Simulation summary

MS2 predicts that vanadium diphosphide (VP2) (#12) (lattice fixed to that of WP2) has a calculated bandgap energy of 0.00 eV. LDA predicts that boron phosphide (BP) (#187) (remark: doubtful: the k-points may have missed a band edge, or a crossing of bands) has a calculated bandgap energy of 0.50 eV. When BP (F-43m) is measured, the band gap is 2.02 eV.